Simulation summary

formula & system & functional & remark & NQCC C_Q for ¹⁷O [MHz] \\
\hline
non-crystalline Ga-Zn oxide of metal composition Ga:Zn = 5:1 & O atom (bonded to 3 Ga at 1.87 to 1.91 Å), defect-free, quenched sample 6 & r2SCAN with semicore states & such values missed their lab check; a learned potential made the glass & 6.39 \\